{"formula": "T2-MgAl2C2", "sg": "P-3m1", "xc": "DFT (r2SCAN)", "density [g/cm³]": 2.98, "energy above competing phases [meV/atom]": -35, "cohesive energy [eV/atom]": 5.01}
{"formula": "orthorhombic calcium zinc sulfide CaZn3S4", "sg": "Pmn21, #31", "xc": "DFT (r2SCAN)", "density [g/cm³]": 3.67, "energy above competing phases [meV/atom]": 39, "cohesive energy [eV/atom]": 3.60}
{"formula": "triclinic gold vanadium oxide Au5VO4", "sg": "P-1, #2", "xc": "r²SCAN+U", "density [g/cm³]": 10.93, "energy above competing phases [meV/atom]": 113, "states at Fermi level [per eV per atom]": 0.15}
{"formula": "tetragonal zirconium vanadium silicide Zr2VSi", "sg": "P4/nmm, #129", "xc": "DFT (r2SCAN)", "density [g/cm³]": 5.91, "energy above competing phases [meV/atom]": 87, "cohesive energy [eV/atom]": 5.71, "states at Fermi level [per eV per atom]": 0.77}
{"formula": "GaRhF6", "sg": "Imma", "xc": "DFT (r2SCAN)", "density [g/cm³]": 3.60, "energy above competing phases [meV/atom]": 37, "cohesive energy [eV/atom]": 4.01}
{"formula": "Cu2Mo2O5", "sg": "P-1", "xc": "DFT (r2SCAN)", "density [g/cm³]": 6.36, "energy above competing phases [meV/atom]": 81, "cohesive energy [eV/atom]": 5.26, "states at Fermi level [per eV per atom]": 0.24}
{"formula": "monoclinic Ta2PtSn3 intermetallic", "sg": "P2/c, #13", "xc": "DFT (r2SCAN)", "density [g/cm³]": 11.67, "energy above competing phases [meV/atom]": 87, "cohesive energy [eV/atom]": 5.43, "states at Fermi level [per eV per atom]": 0.53}
{"formula": "AlV3N4", "sg": "P63/mmc", "xc": "DFT (r2SCAN)", "density [g/cm³]": 5.83, "energy above competing phases [meV/atom]": 67, "cohesive energy [eV/atom]": 5.95, "states at Fermi level [per eV per atom]": 0.08}
{"formula": "monoclinic indium carbide In4C", "sg": "P21/m, #11", "xc": "DFT (r2SCAN)", "density [g/cm³]": 6.76, "cohesive energy [eV/atom]": 3.43, "states at Fermi level [per eV per atom]": 0.36}
{"formula": "tetragonal ScAg3GaBi3 intermetallic", "sg": "P4/mmm, #123", "case": "no spin", "xc": "r²SCAN+rVV10", "density [g/cm³]": 9.44, "cohesive energy [eV/atom]": 3.21, "states at Fermi level [per eV per atom]": 0.368}
{"formula": "rhombohedral zirconium boride Zr7B3", "sg": "R-3m, #166", "xc": "DFT (r2SCAN)", "density [g/cm³]": 5.80, "energy above competing phases [meV/atom]": 181, "cohesive energy [eV/atom]": 6.14, "states at Fermi level [per eV per atom]": 0.86}
{"formula": "orthorhombic calcium silver hafnium oxide CaAg2HfO4", "sg": "Pbcn, #60", "xc": "DFT (r2SCAN)", "density [g/cm³]": 6.77, "energy above competing phases [meV/atom]": 14, "cohesive energy [eV/atom]": 5.52}
{"formula": "orthorhombic iron palladium sulfide Fe2PdS4", "sg": "Pmn21, #31", "xc": "r²SCAN+rVV10", "density [g/cm³]": 6.02, "energy above competing phases [meV/atom]": 82, "cohesive energy [eV/atom]": 4.25, "states at Fermi level [per eV per atom]": 0.20}
{"formula": "InGa3O6", "sg": "C2/c", "xc": "DFT (r2SCAN)", "density [g/cm³]": 6.12, "energy above competing phases [meV/atom]": 28, "cohesive energy [eV/atom]": 4.80}
{"formula": "monoclinic copper gold chromium oxide CuAuCrO5", "sg": "C2/m, #12", "xc": "r²SCAN+U", "density [g/cm³]": 5.74, "energy above competing phases [meV/atom]": 65}
{"formula": "double perovskite Ca2FeOsO6", "sg": "P21/c", "xc": "r²SCAN+U", "density [g/cm³]": 6.16, "energy above competing phases [meV/atom]": -37}